Calculated properties

formula, space group, theory, lowest Γ-point phonon frequency excluding acoustic modes (imaginary reported as negative) [1/cm]
KVHFCl2, Pmmm, SevenNet-0 (machine-learned potential), 42.12